Li3NiFeSc3O8 (space group R-3m, No. 166), V_Ni^{0} by r2SCAN+U -> ΔM_tot per vacancy 4 μB